crystal & system & functional & remark & transition-state Mo-F distance of the reacting pairs, shorter of the two [Å] & TS Mo···F distance, longer reacting contact [Å] & transition-state Mo–Mo separation at the reaction centre [Å] \\
\hline
bare Mo(110) & reaction MoOF4 → MoOF3* + F* at a full inhibitor layer of aniline (bound by aniline → C6H6N* + ½ H2; 2.6 per nm²), 1.54 nm² cell & r2SCAN+rVV10 & the inhibitors move aside, over an unknown barrier & 2.42 & 2.44 & 3.00 \\